Zr₃Pd₂Ni₂Bi₂As₂ (Pm) / r2SCAN / density: 9.246 g/cm3 / mean nearest-neighbour distance: 2.579 Å / lattice parameter a: 6.866 Å / b: 3.958 Å / c: 7.756 Å / conventional unit cell angle β: 93.18 degrees
CuFe₃Ni₃ (R3m) / PBEsol / density: 8.910 g/cm3 / mean nearest-neighbour distance: 2.459 Å / lattice parameter a: 2.468 Å / c: 43.16 Å / average nearest-neighbor distance at the 12-coordinate Cu site: 2.510 Å
ZrNb₂AlC₂ (P6₃/mmc) / r2SCAN / density: 6.439 g/cm3 / mean nearest-neighbour distance: 2.320 Å / lattice parameter a: 3.183 Å / c: 19.28 Å / average nearest-neighbor distance at the 6-coordinate Zr site: 2.339 Å
Hf₈Pt (I4/mmm) / r2SCAN / density: 14.37 g/cm3 / mean nearest-neighbour distance: 2.952 Å / lattice parameter a: 10.68 Å / c: 3.291 Å / average distance from the Hf site to its first coordination shell: 3.148 Å
HfTi₂Cr₂N₅ (R-3m) / r2SCAN (remark: not the ground state) / density: 7.673 g/cm3 / mean nearest-neighbour distance: 2.109 Å / lattice parameter a: 3.046 Å / c: 36.21 Å / average nearest-neighbor distance at the 6-coordinate Cr site: 2.099 Å
CoAgRu₆ (P2/m) / r2SCAN / density: 11.64 g/cm3 / mean nearest-neighbour distance: 2.632 Å / lattice parameter a: 4.662 Å / b: 2.683 Å / c: 8.958 Å / conventional unit cell angle β: 100.2 degrees
Ni₄IrPdGe₂ (P-4m2) / PBEsol / density: 11.58 g/cm3 / mean nearest-neighbour distance: 2.546 Å / lattice parameter a: 3.735 Å / c: 6.974 Å / average nearest-neighbor distance at the 12-coordinate Ni site: 2.584 Å
Mg₂YbWO₆ (R3) / r2SCAN / density: 7.538 g/cm3 / mean nearest-neighbour distance: 1.979 Å / lattice parameter a: 5.247 Å / c: 13.90 Å / average nearest-neighbor distance at the 6-coordinate Yb site: 2.317 Å
CsHfSb (P4/nmm) / PBEsol / density: 5.546 g/cm3 / mean nearest-neighbour distance: 3.180 Å / lattice parameter a: 4.539 Å / c: 12.59 Å / average nearest-neighbor distance at the 4-coordinate Hf site: 2.878 Å
ZrRh₆Au₂ (Immm) / r2SCAN / density: 13.35 g/cm3 / mean nearest-neighbour distance: 2.727 Å / lattice parameter a: 3.890 Å / b: 8.391 Å / c: 8.405 Å / average nearest-neighbor distance at the 12-coordinate Zr site: 2.768 Å
Zr₆AuZn (Pm-3) / r2SCAN / density: 8.089 g/cm3 / mean nearest-neighbour distance: 2.823 Å / lattice parameter a: 5.498 Å / average nearest-neighbor distance at the 12-coordinate Au site: 3.072 Å
MnAs₂Se₂ (P-3m1) / rev-vdW-DF2 / density: 5.809 g/cm3 / mean nearest-neighbour distance: 2.428 Å / lattice parameter a: 3.152 Å / c: 12.05 Å / average distance from the As site to its first coordination shell: 2.455 Å